Crystal & Case & Method & Remark & ICOHP before modification, averaged over the intact back bonds between O and lifted surface Sr bound to 4 added Cl [eV] & Bond-averaged ICOHP after modification between a lifted surface Sr bound to 4 added Cl and the O neighbours to which it is still back-bonded [eV] \\
\hline
hydroxylated, reconstructed SrO-terminated (001) surface of tetragonal SrTiO3, with OH bridging two Sr and lattice OH, after adsorbing 6.6 HCl per nm² & 1.21 nm² slab cell & r2SCAN+rVV10 & a rebuilt layer, which a real surface needn't reach; from a provisional projection & -1.04 & -1.09 \\